compound	system	theory	remark	specific resistance added to the clean boundary's [fΩ m²]	specific resistance [fΩ m²]	mean electron reflection probability [%]	Landauer conductance per area [×10¹⁵ S/m²]
bcc Mo Σ9 (114)[1-10] symmetrical tilt grain boundary containing N	interstitial, 4.75 solute atoms/nm²	PBEsol + Landauer transport	the same calculation in r2SCAN missed its lab check on pure metals' clean boundaries	0.223	1.06	57.4	0.5392